Computed values

| crystal | symmetry | system | functional | remark | result |
|---|---|---|---|---|---|
| Pd3Pt3Ga2 | Fmmm | - | DFT-PBE | doubtful: the cell and its end members may not have kept one structure | mixing enthalpy with respect to Pm-3m Pt3Ga and Pm-3m Pd3Ga -2.728 meV atom⁻¹ |
| MgSnO2 | P21/m | (010) surface, 7.1 Å film | MACE-MPA-0 (machine-learned potential) | - | surface energy 0.64 J/m2 |
| ordered Si0.75Ge0.25 | P-4m2, No. 115 | - | DFT-PBE | - | maximum zone-centre vibrational frequency of the computational cell 477.3 cm-1; enthalpy of mixing ΔH_mix with respect to pure Fd-3m germanium and Fd-3m silicon 14.00 meV atom⁻¹ |
| La2NiSi3 | P-6m2, No. 187 | - | SevenNet-l3i5 (machine-learned potential) | - | atomic volume 21.1 A^3/atom |
| cadmium metastannate (CdSnO3) | C2/m, No. 12 | - | DFT (LDA) | - | formation energy per atom -1.63 eV per atom |
| rubidium tin bromide (RbSnBr3) | R-3m, No. 166 | - | HSE06@PBE | - | theoretical E_gap 0.98 eV |
| CdZn2S2Se | I-4m2 | - | PET-MAD-S 1.6 (machine-learned potential) | - | formation energy per atom -0.90 eV per atom |
| TiSnO4 | I-4m2 | - | SevenNet-0 (machine-learned potential) | - | atomic volume 13.1 A^3/atom |
| TaWMoSi6 | Cm | neutral H interstitial, 27-atom cell | DFT-PBEsol | - | density of states N(E) averaged over approximately EF ± 0.4 eV 0.200 states/eV per atom |
| B2K3Na3S6 | P-1, No. 2 | - | hybrid DFT (HSE06) | - | theoretical widest gap in the density of states around EF 3.738 eV; theoretical HOMO-LUMO energy gap ΔEHL 3.738 eV |
| Ge3Mg4N8Si | P1, No. 1 | - | PET-MAD-S 1.6 (machine-learned potential) | - | incompressibility 162 GPa |
| Pb3CdS4 | R-3m | (11-20) surface, 8.2 Å film | DFT-PBE | - | conduction band minimum below the vacuum level 3.22 eV |
| MnPTe3 | - | sheet | HSEsol | - | maximum atom-resolved spin moment 4.359 μ_B |
| AlGaIn10Te12 | - | sheet | DFT (r2SCAN) | - | nearest-neighbor distance averaged over all atoms 2.764 angstrom; thickness d from the bottommost to the topmost atom 5.630 angstrom; length of lattice vector a 8.585 angstrom; unit-cell parameter b 11.36 angstrom; average distance d_avg from Ga to the 4 nearest atoms 2.693 angstrom; average distance d_avg from Al to the 4 nearest atoms 2.682 angstrom |
| ordered Cs0.5Na1.5O(100) slab | C2/m, No. 12 | 13.4 Å film | DFT (LDA) | - | VBM depth below vacuum 2.68 eV |
| BrClTi | P4/nmm, No. 129 | - | DFT-PBE | without LO-TO splitting | ω_max(Γ) 221 cm-1 |